Computed values

formula, space group, case, functional, remark, result
Au₃Cs₂, "R3̄m, rhombohedral", -, r²SCAN+rVV10, -, formation energy -0.23 eV atom⁻¹
Nb6AuIn, F4132, -, r2SCAN meta-GGA, -, mass density 9.93 g/cc; energy relative to competing phases 25 meV atom⁻¹; E_coh per atom 5.64 eV atom⁻¹; electronic DOS g(EF) 1.47 per eV per atom
Ni2SiO4, Fd-3m, "temperature: 300, grain: 20", r²SCAN+U, without scattering by spins, "largest eigenvalue of κ_lat (r2SCAN+U, phonon BTE, T = 300 K) 28.11 W/m-K; average lattice thermal conductivity of the isotopically pure crystal at 300 K (BTE, r2SCAN+U) 28.86 W/m-K; κph,a (300 K, r2SCAN+U BTE) 28.11 W/m-K; r2SCAN+U phonon thermal conductivity in the b direction at 300 K from the Boltzmann transport equation 28.11 W/m-K; κL along c at 300 K (r2SCAN+U, phonon BTE) 28.11 W/m-K"
WIrGa, F-43m, -, r2SCAN meta-GGA, -, G 87 GPa; Young's modulus E 231 GPa
BeP₂Si, "I4̄2d, tetragonal", carriers: electrons, "a model fitted to full electron-phonon transport (PBEsol, on bands fitted to HSE06's)", -, "n-type PF_max (averaged over directions, model fitted to full electron-phonon matrix elements) 58 μW/(cm K²)"
Al₂Dy₂NiO₁₁Sr₄, "C2/m, monoclinic", -, HSE06 hybrid DFT, 4f levels left out, theoretical lowest direct bandgap 4.47 eV
Mo₂TaW, "Fm3̄m, cubic", spin-orbit: if heavy, "the Boltzmann equation for a metal (r²SCAN, scaled by Ziman's formula, with PBEsol's spin-orbit correction)", -, phonon contribution to the resistivity at 77 K from Ziman's formula with the r2SCAN functional and any spin-orbit coupling (SOC) correction 0.62 micro-ohm cm
HfMo2O8, P213, -, r2SCAN meta-GGA, -, cell volume per atom 17.4 Å³ per atom
Ga₂InRu, "P4̄2₁m, tetragonal", -, r²SCAN+rVV10, -, cell volume per atom 19.0 Å³ per atom
Al₂Fe₇SiTi₂, "Immm, orthorhombic", (010) surface plane, r2SCAN meta-GGA, -, electron work function 4.47 eV
Al₃CN₃Si, "P3m1, trigonal", (101̄0) surface plane, r2SCAN meta-GGA, may be polar, surface energy per unit area 2.57 J m⁻²
Ag₃Ge₂P₆Si₃, "I4̄3m, cubic", -, HSE06 hybrid DFT, -, theoretical lowest direct bandgap 0.94 eV
karrooite (magnesium dititanate), "Cmcm, orthorhombic", wavelength: 193, HSE06 hybrid DFT, -, HSE06 refractive index at 193 nm 2.29; Δn at 193 nm (HSE06 bands) 0.106
As₇Fe₁₂Tb₂, "P6̄, hexagonal", (123̄0) surface plane, r2SCAN meta-GGA, -, surface energy per unit area 1.20 J m⁻²
BS₄Tb₅, "I4/m, tetragonal", -, "r²SCAN+rVV10, from the Fermi surface", -, average plasma frequency 4.19 eV
Ba₃Hf₃O₁₃Si₂, "P6̄2m, hexagonal", -, r2SCAN meta-GGA, -, "m*_DOS,e 3.68 m_e; density of states effective mass of holes mdh 11.74 m_e; smallest vertical gap to the next band up among states near the conduction band edge 0.21 eV; minimum directional electron effective mass 0.54 m_e; electron effective mass in the heaviest direction 7.86 m_e; splitting between the spin-up and spin-down conduction band minima 0.00 eV"
Pb₂PoTe, "I4₁/amd, tetragonal", -, r²SCAN+rVV10, -, G 26 GPa; Young's modulus E 65 GPa
Li₄S₈Zr₃, "R3̄m, rhombohedral", -, HSE06 hybrid DFT, -, theoretical lowest direct bandgap 1.92 eV; theoretical energy gap including spin-orbit interaction 1.88 eV
AuS₂Sc, "R3̄m, rhombohedral", -, r²SCAN+rVV10, -, net magnetization 0.00 μ_B/atom
AgGaTe₂ (silver gallium telluride), "I4̄2d, tetragonal", "temperature: 600, bands: hse06, carriers: holes, doping: 19", perturbation theory (r²SCAN), -, ion-clamped dielectric constant passed to AMSET 10.0
NiZn₂, "Cmmm, orthorhombic", -, r2SCAN meta-GGA, -, r²SCAN fraction of the positive part of CTE(300 K) compensated by modes with γi < 0 0.00 %; mean linear thermal expansion coefficient at 300 K within the full quasi-harmonic approximation (r2SCAN) 18.2 ppm/°C
AlCu₇, "Fm3̄m, cubic", -, r2SCAN meta-GGA, -, net magnetization 0.00 μ_B/atom
Ga₈O₁₅Sn₂, "C2/c, monoclinic", -, r2SCAN meta-GGA, -, formation energy -1.83 eV atom⁻¹
Al₃CuGeNi, "R3m, rhombohedral", "(112̄0) surface plane, NSP calculation", r2SCAN meta-GGA, -, electron work function 4.51 eV